With PBE+D3(BJ), we obtain for VW2NbS8 [Pmm2] ((010) in-plane biaxial strain of +1.5%, no out-of-plane cell relaxation) (remark: doubtful) a density of states within about 0.4 eV of the Fermi energy of 0.436 states/eV per atom, a degree of spin polarisation around EF of -4.03 % and a maximum local spin moment of 0.224 Bohr magnetons.

With HSE06@PBE, we obtain for Li2GaAlO4 [C2/m] ((001)-plane biaxial strain: +2%) a calculated minimum direct band gap of 6.264 eV.